First-principles data

WBaO$_{3}$ (Pm$\bar{3}$m) by MS2 -> density of states N(E) averaged over approximately E$_{F}$ ± 0.2 eV 0.343 states/eV per atom
CrTe (Fm-3m) by r²SCAN -> elastic stiffness coefficient c$_{12}$ 27.65 GPa, elastic stiffness coefficient c$_{44}$ 24.14 GPa, maximum site-projected spin moment 3.952 Bohr magnetons, ν$_{VRH}$ 0.277, longitudinal sound velocity v$_{l}$ (polycrystalline) 4.178 km s⁻¹, aggregate shear-wave velocity V$_{S}$ 2.321 km s⁻¹ [observed: CrTe (NiAs type, P63/mmc): ordered moment 2.45 μB (for Cr)]
NbWP2Cl2 (P-6m2) by PET-OMat-S (machine-learned potential) (remark: doubtful: it includes the strain energy of another functional's geometry) -> formation enthalpy -0.04 eV per atom
ordered Ba$_{0.5}$Ca$_{0.5}$SnO$_{3}$ (P4/mmm) by GGA-PBE -> formation enthalpy -1.98 eV per atom
Al$_{3}$CuAg (P3m1) by PET-OMat-S (machine-learned potential) -> elastic stiffness coefficient c$_{44}$ 20.83 GPa
MgLi (P$\bar{6}$m2), -1.5% biaxial strain in the (10-10) plane by GGA-PBEsol -> theoretical VBM–CBM gap 0.00 eV
Co$_{2}$RuSi$_{6}$ (P$\bar{3}$m1) by r²SCAN -> length of lattice vector a 3.770 Å, c-axis length 9.692 Å, density 5.394 g/cm3, mean nearest-neighbor separation 2.286 Å
BaHg2Si2Se7 (Pc) by GGA-PBEsol -> formation enthalpy -0.57 eV per atom
WSSe (P3m1), +0.75% uniaxial strain along [11-20] by PBE+D3(BJ) -> m$_{e}$* 0.44 mₑ
ordered Hf$_{0.25}$Zr$_{0.75}$O$_{2}$ (Amm2), -1% biaxial strain in the (001) plane by GGA-PBE -> strain-induced change in total energy 4.358 meV per atom, half-trace of the in-plane stress tensor (compression negative) -5.765 GPa
BaCaTi2O6 (P4/mmm), +1% uniaxial strain along [001] by rigid-ion Morse (force field) -> strain-induced change in total energy 0.634 meV per atom, stress along the uniaxial loading direction (positive for tension) 1.637 GPa
PtS (P4$_{2}$/mmc), -3% biaxial strain in the (100) plane by rev-vdW-DF2 (remark: without LO-TO splitting) -> highest optical phonon frequency at Γ 508 1/cm
ordered SiS$_{0.5}$Se$_{1.5}$ (C2), on the lattice of Ge2SSe3 by GGA-PBEsol -> theoretical VBM–CBM gap 2.30 eV
CoPdTi$_{2}$Si$_{4}$ (Pm), at 3 GPa by GGA-PBEsol -> density of states N(E) averaged over approximately E$_{F}$ ± 0.2 eV 0.507 states/eV per atom
WMoS4 (P-6m2), +2% biaxial strain in the (0001) plane, other dimensions held by LDA (remark: without LO-TO splitting) -> highest optical phonon frequency at Γ 463 1/cm
Al$_{2}$GaAs$_{3}$ (Imm2) by GGA-PBEsol (remark: doubtful) -> m$_{e}$* 0.08 mₑ